Computed values

Mn2CoNi (Pmmm), +1% biaxial strain in the (001) plane by PBEsol => electronic density of states near the Fermi level (within about 0.4 eV) 1.280 states/eV per atom, largest atomic spin magnetic moment 2.116 μ_B, E_strain 3.108 meV/atom, average of the two in-plane principal stresses (tension taken as positive) 4.651 GPa
Na₃BrI₂ (P3̄m1) by PBE => V/N 32 Å³ per atom
Sr₂ZnN₂ (I4/mmm), ε_biax = -1% in the (100) plane by LDA (remark: doubtful) => orientationally averaged effective hole mass (harmonic average) 0.689 m0
GaSe, two-dimensional (2D) nanosheet by PBE => average distance from each atom to its closest neighbor 2.489 angstrom, separation of the outermost nuclei along the surface normal 4.837 angstrom, lattice parameter along the a axis 3.820 angstrom, ⟨d⟩ from the Se site to its 3 NNs 2.501 angstrom